Calculated properties

| Crystal | Space group | Case | Theory | Remark | Result | observed |
|---|---|---|---|---|---|---|
| CdInSbS | R3m | - | PET-OMAD-S (machine-learned potential) | - | volume 29.7 Å³ per atom | - |
| AgS2Y | P-42_1m | - | PET-MAD-S 1.6 (machine-learned potential) | - | energy of formation -1.60 eV per atom | - |
| Cu2ZnSiS4 | Pc | - | DD-RSH-CAM | - | calculated smallest direct gap 3.692 eV | Cu2ZnSiS4 (wurtz-stannite, Pmn21): smallest direct gap 3.32 eV (300 K) |
| Zr2Sn2PtS10 | P-3m1 | - | rVV10 | - | calculated smallest direct gap 1.162 eV | - |
| MgSe2 | R-3m | +3.6% biaxial strain in the (0001) plane | GGA-PBEsol | - | density of states within about 0.2 eV of the Fermi level 0.068 states/eV per atom; energy relative to the unstrained cell 16.52 meV/atom; mean in-plane stress, positive in tension 2.837 GPa | - |
| In2AlSbAs2 | Cm | - | vdW-DF3-opt2 | - | calculated band gap 0.00 eV | - |
| AgInSn | Amm2 | - | SCAN+rVV10 | - | calculated band gap 0.00 eV | - |
| CN2Nb4Ta2 | C2 | - | r²SCAN | - | density of states within about 0.2 eV of the Fermi level 0.304 states/eV per atom | - |
| BiS4Tl2Y | P2/m | - | r²SCAN | - | lattice constant a 7.077 Å; lattice constant b 4.065 Å; lattice constant c 7.814 Å; density 6.464 g/cm³; mean distance to the nearest neighbour 2.890 Å; β of the conventional cell 107.4 ° | - |
| Cs2HgTe2 | I4/mmm | - | PBEsol+D3(BJ) | - | volume 50.1 Å³ per atom | - |
| AsBaSi | P-6m2 | - | GGA-PBEsol | - | resistivity from phonons at 300 K (in the basal plane) 59.23 μΩ cm; resistivity from phonons at 300 K (along c) 163.7 μΩ cm; electron-phonon coupling constant λ 1.793; electrons' mean free path at 300 K 2.161 nm | - |
| InOSc3 | Pmmm | - | r²SCAN | - | electron-phonon coupling constant λ 0.271; electrons' mean free path at 300 K 6.544 nm | - |
| Hf2PtTi3 | R-3m | - | HSE06 | - | calculated band gap 0.00 eV | - |
| Cd3SnSe4 | I-42m | - | HSE06 | doubtful: it includes the strain energy of another functional's geometry | energy of formation -0.58 eV per atom | - |
| CMo4NSi2 | P-3m1 | - | r²SCAN+SOC | - | density of states within about 0.2 eV of the Fermi level 0.795 states/eV per atom | - |
| Al3SbSe2 | Immm | at 0.5 GPa | HSE06 | without LO-TO splitting | top optical phonon 289 cm⁻¹ | - |